Calculated properties

At the r²SCAN+D3(BJ) level, HfZrSe3Te (P3m1, trigonal) (-0.75% uniaxial strain along [1-100]) shows a lowest optical phonon at the zone centre (negative if imaginary) of 21.65 cm⁻¹. According to MEAM (force field), CaF2-type platinum dialuminide (+1.2% uniaxial strain along [111]) has a lowest optical phonon at the zone centre (negative if imaginary) of 325.9 cm⁻¹. According to PBEsol, NiBi2 (C2/m, monoclinic) (at 1.5 GPa) has a lowest optical phonon at the zone centre (negative if imaginary) of 59.79 cm⁻¹. At the PBEsol level, Sr2AlNbO6 (Fm-3m) shows a lowest optical phonon at the zone centre (negative if imaginary) of -35.49 cm⁻¹. According to HSE06, NaRuF6 (R-3, rhombohedral) (-1% biaxial strain in the (0001) plane) (remark: doubtful: it relaxed to a cell whose proportions differ from the given one's by over 8%) has a lowest optical phonon at the zone centre (negative if imaginary) of 33.31 cm⁻¹. According to PET-OMat-S+D3(BJ) (machine-learned potential), LaInSe3 (Pnma, orthorhombic) has a lowest optical phonon at the zone centre (negative if imaginary) of 37.53 cm⁻¹. According to PET-OMAD-S (machine-learned potential), HfTiN2S (I4mm, tetragonal) (+0.5% biaxial strain in the (001) plane) has a lowest optical phonon at the zone centre (negative if imaginary) of 61.64 cm⁻¹. At the PBEsol level, CdZr2N (R3m) shows a lowest optical phonon at the zone centre (negative if imaginary) of 86.92 cm⁻¹, a resistivity from phonons at 300 K (in the basal plane) of 26.61 μΩ cm, a resistivity from phonons at 300 K (along c) of 40.55 μΩ cm, an electron-phonon coupling constant λ of 0.367 and an electrons' mean free path at 300 K of 5.567 nm. At the r²SCAN+D3(BJ) level, barium zincate (P3_121, trigonal) shows a lowest optical phonon at the zone centre (negative if imaginary) of 77.24 cm⁻¹, a mean electronic relative permittivity of 3.880, a long-wavelength refractive index (mean over directions) of 1.970 and a birefringence (extraordinary less ordinary index) of 0.011. According to PBEsol, KRbCdZn2Se4 (Cm, monoclinic) (on the lattice of KRbMgZn2Se4) has a lowest optical phonon at the zone centre (negative if imaginary) of 38.39 cm⁻¹, a mean electronic relative permittivity of 5.924 and a long-wavelength refractive index (mean over directions) of 2.434. According to r²SCAN, Nb2Al (I4/mmm, tetragonal) (on the lattice of Nb2In) has a lowest optical phonon at the zone centre (negative if imaginary) of 165.4 cm⁻¹. At the PET-MAD-S 1.6 (machine-learned potential) level, WMoGeSi3 (Amm2) shows a lowest optical phonon at the zone centre (negative if imaginary) of 164.9 cm⁻¹. According to MACE-MPA-0 (machine-learned potential), Hg5MnSe2Te4 (P3m1) (remark: not the ground state) has a lowest optical phonon at the zone centre (negative if imaginary) of 16.31 cm⁻¹. According to SevenNet-0 (machine-learned potential), ZrCuSiAs-type LaZnAsO has a lowest optical phonon at the zone centre (negative if imaginary) of 54.37 cm⁻¹. At the LDA level, MgSc2Sn (P4/mmm, tetragonal) shows a lowest optical phonon at the zone centre (negative if imaginary) of 145.5 cm⁻¹. According to HSE06, CdHg2ZnTe4 (P-4m2, tetragonal) (+1% biaxial strain in the (110) plane) has a lowest optical phonon at the zone centre (negative if imaginary) of 25.11 cm⁻¹. According to MACE-MPA-0 (machine-learned potential), NaZnIrH6 (F-43m, cubic) has a lowest optical phonon at the zone centre (negative if imaginary) of -454.8 cm⁻¹. According to r²SCAN, spinel Sc2MgSe4 (Fd-3m, cubic) has a lowest optical phonon at the zone centre (negative if imaginary) of 70.22 cm⁻¹, a mean lattice thermal conductivity at 300 K of 7.684 W/(m K) and a mean lattice thermal conductivity at 300 K with a single isotope of each element of 7.838 W/(m K). According to HSE06, Cs2BaCd2O4 (C2/m, monoclinic) has a lowest optical phonon at the zone centre (negative if imaginary) of 41.06 cm⁻¹. At the MACE-MPA-0 (machine-learned potential) level, SrMgZn2Al2 (P-3m1, trigonal) shows a lowest optical phonon at the zone centre (negative if imaginary) of 73.58 cm⁻¹. According to MACE-MPA-0 (machine-learned potential), BaNi2Si (R-3m, rhombohedral) has a lowest optical phonon at the zone centre (negative if imaginary) of 52.22 cm⁻¹. At the SevenNet-l3i5 (machine-learned potential) level, W4Nb7Mo (I4/mmm) (on the lattice of Ta4Nb7Mo) shows a lowest optical phonon at the zone centre (negative if imaginary) of 60.99 cm⁻¹. According to PBEsol, rhombohedral KIO3 (R3m) has a lowest optical phonon at the zone centre (negative if imaginary) of 87.54 cm⁻¹. At the PET-OMat-S (machine-learned potential) level, Co2NiIn2 (R3m, rhombohedral) (on the lattice of Co2NiAl2) shows a lowest optical phonon at the zone centre (negative if imaginary) of 186.5 cm⁻¹.